DFT results

Calculations on a carbon–aluminum defect pair (C_Si–Al_Si) in α-quartz SiO₂ [P3₂21] (charge +1, spin 1, about C1 symmetry, nucleus: Si with 4 O at 1.59 to 1.68 Å, 4.41 Å from the atom with the most spin) with r²SCAN on HSE06 geometries yield an atomic spin population (Voronoi partitioning) of -0.011 electrons. With HSE06, we obtain for substitutional tantalum in diamond cubic Si (charge 0, spin 1/2, about D2d symmetry, nucleus: Ta with 4 Si at 2.51 Å, part of the defect and with the most spin) an atomic spin population (Voronoi partitioning) of 0.726 electrons, a s contribution to the site's PAW-sphere spin magnetisation of 0.138 electrons, a site-projected net spin of p character (PAW sphere) of -0.001 electrons, an atomic d spin population ρ_d (PAW sphere) of 0.555 electrons and a f-orbital spin population in the atom's PAW sphere of -0.001 electrons. Calculations on an oxygen–hafnium divacancy (Vac_O–Vac_Hf) in HfO₂ [Pca2₁] (charge -1, spin 1/2, on the O site with 3 Hf at a mean 2.10 Å, about C1 symmetry, nucleus: Hf with 7 O at 2.08 to 2.23 Å, 2.08 Å from the atom with the most spin) with DD-PBE0 on HSE06 geometries (remark: this charge is never the stable one; the electron may be partly the host's own) yield an atomic spin population (Voronoi partitioning) of -0.006 electrons. With r²SCAN on HSE06 geometries, we obtain for a vacancy–titanium defect pair (Vac_C–Ti_Si) in 4H-SiC (4H polytype, charge -1, spin 1/2, on the hexagonal site of C and the quasi-cubic site of Si, about Cs symmetry, nucleus: Ti with 3 C at 2.07 to 2.19 Å and 1 Si at 2.63 Å, part of the defect and with the most spin) an atomic spin population (Voronoi partitioning) of 0.299 electrons. Calculations on a vacancy–silicon defect pair (Vac_N–Si_N) in beta-Si₃N₄ (charge -1, spin 1/2, on the N site with 3 Si at a mean 1.74 Å and the N site with 3 Si at a mean 1.74 Å, about C1 symmetry, nucleus: Si with 2 N at 1.77 Å and 2 Si at 2.17 to 2.48 Å, 3.1 Å from the atom with the most spin) with DD-PBE0 on HSE06 geometries (remark: this charge is never the stable one) yield an atomic spin population (Voronoi partitioning) of 0.072 electrons. With HSE06, we obtain for F on O's site next to a vacancy of Si in Si2N2O [Cmc21] (charge -1, spin 1, about C1 symmetry, nucleus: Si with 1 O at 1.63 Å and 3 N at 1.69 to 1.74 Å, 1.69 Å from the atom with the most spin) an atomic spin population (Voronoi partitioning) of 0.008 electrons, a s contribution to the site's PAW-sphere spin magnetisation of -0.003 electrons, a site-projected net spin of p character (PAW sphere) of -0.004 electrons and an atomic d spin population ρ_d (PAW sphere) of 0.010 electrons. With DD-PBE0 on HSE06 geometries, we obtain for an oxygen–hafnium divacancy (Vac_O–Vac_Hf) in HfSiO₄ [I4₁/amd] (charge -3, spin 1/2, about Cs symmetry, nucleus: Si with 3 O at 1.63 Å, with the most spin) an atomic spin population (Voronoi partitioning) of 0.623 electrons.